Computed values

Cd₈SSeTe₆ (Pm); Stillinger-Weber (force field); V/N: 31.9 Å³ per atom
Co₆ScTi₅ (Immm); DFT-PBEsol; V/N: 13.0 Å³ per atom